Calculated properties

hydroxylated α-cristobalite SiO2(101) with 4.9 single silanols per nm², reaction O-Fe(C5H5)* + HCOOH → O-Fe(O2CH)* + CpH (co-reactant's ligand exchange; following O-H* + FeCp2 → O-Fe(C5H5)* + CpH; the grafted Fe is bonded to one O and one OH of the surface), 1.63 nm² cell / ωB97M-V//r2SCAN+rVV10 (remark: not checked against measurements) / adsorption energy prior to reaction, negative for binding -0.91 eV / reaction energy with both reactants and products at infinite separation -0.36 eV / ΔE_rxn from the separated reactants to the adsorbed products, prior to desorption -0.72 eV / energy needed to release the adsorbed product into the gas phase 0.36 eV
dimerized Si(100)-(2×1) with one terminal Si-Cl bond per dimer atom, etch step Cl2(g) → Cl (held as an anion, near the surface but with no covalent bond to it) + Cl (on the site's own Si and its neighbour Si), with the surface's Si-Si (the named bond) parted (the first reaction of Cl2 near the Si-Si dimer bond of (*Si)2(*SiCl)SiCl; biaxially strained by -2%), 1.14 nm² cell / rev-vdW-DF2//r2SCAN+rVV10 (remark: not checked against measurements) / pre-reaction adsorption energy (negative = favorable) -0.18 eV / reaction energy ΔEr (product relative to isolated reactants) -0.06 eV
bare Ge(111), with adatoms and rest atoms (2×2), etch step CH3Cl(g) → CH3 (on 1 Ge) + Cl (on 1 Ge) (CH3Cl breaking its C-Cl bond), 1.66 nm² cell / HSE06-D3(BJ)//r2SCAN+rVV10 (remark: not checked against measurements) / pre-reaction adsorption energy (negative = favorable) -0.41 eV / reaction energy ΔEr (product relative to isolated reactants) -2.12 eV